Computed values

In2Au2O3S3 (space group C2) | GGA-PBE | atomic volume: 19 Å³/atom